Calculated properties

According to r2SCAN, an O atom (bonded to 2 In and 2 Zn; 2.87 Å from the defect) at interstitial H (charge -1; as a hydroxyl; nearest metals Zn at 2.6 Å, In at 2.7 Å, In at 2.7 Å, In at 2.7 Å and In at 2.9 Å) in InGaZnO4 quenched into the amorphous state at 270 K ps⁻¹ (remark: not checked against measurements; a learned potential made the glass; it may ionize in a larger cell; metals trap two of the electrons, and in HSE06 such forms are almost never as stable as charge +1; without the cell's charged background, about 0.2 eV higher per unit of positive charge; with the core hole its sign may differ) has an initial-state ΔBE(O 1s) vs. the O mean in the defect-free film of -0.08 eV and a change in the atom's initial-state O 1s binding energy on introducing the defect of -0.01 eV.

According to RPBE//r2SCAN+rVV10, the etch step (*O)3SiF + HCl(g) → (*O)2SiClF + *OH (HCl breaking the Si-O back bond) on non-crystalline SiO2 with free OH at an areal density of 1.4 nm⁻² (Si center, neighbors before reaction F (1.58 Å), O (1.63 Å), O (1.63 Å) and O (1.65 Å), scission of the 1.65 Å bond, 1.45 nm² cell) (remark: r2SCAN+rVV10 missed its lab check on barriers; one patch of a glass that a learned potential made; one site of one small amorphous model; other bonds change too; the surface is metastable, as it has a lower form) has an Ea (from the adsorbed state) of 1.25 eV, a barrier height relative to the separated reactants of 1.41 eV, a back-reaction barrier of 2.29 eV and an overall activation energy (maximum energy increase from any state to any subsequent state) of 1.41 eV.